Simulation summary

crystal	space group	method	result
trigonal Si4CGe3	P3m1	r²SCAN	density of states within about 0.2 eV of the Fermi level 0.103 states/eV per atom; shear modulus (Hill average) 58.48 GPa; Young's modulus (Hill average) 145.3 GPa; elastic constant C11 160.3 GPa; elastic constant C12 66.98 GPa; elastic constant C13 36.14 GPa
tetragonal GaZn3Sr	I4mm	PET-OMAD-S (machine-learned potential)	lowest optical phonon at the zone centre (negative if imaginary) 67.83 cm⁻¹